Calculated properties

Crystal & Space group & Functional & Enthalpy of formation [eV/atom] \\
\hline
orthorhombic ordered NbGa₀.₇₅Al₀.₂₅ & Pmm2 & r2SCAN+SOC & -0.40 \\